triclinic As5Ga2In6P3 (space group P1), V_Ga^{0} defect (next to 1 As and 3 P), 32-site supercell, all Δμ = 0 relative to the elemental phases by DFT (r2SCAN) -> defect formation energy 4.3 eV
rhombohedral Ga3Mg2Ru (space group R-3m) by DFT (r2SCAN) -> density of states within about 0.4 eV of the Fermi level 0.377 states/eV per atom
tetragonal Pd4W (001) surface (space group I4/m), 9.6 Å thin film by HISS+SOC -> work function 4.9 eV
trigonal Ag2Ge2LaSr (11-20) surface (space group P-3m1), 6.8 Å thin film by DFT (r2SCAN) -> density of states within about 0.2 eV of the Fermi level 0.683 states/eV per atom